Computed values

Formula & System & Theory & Work function [eV] \\
\hline
CoRu & (001) film, about 12 Å thick, with Al for the outermost Ru & PBEsol & 4.73 \\
MoSe$_{4}$Ta & 2D sheet & optB88-vdW & 5.70 \\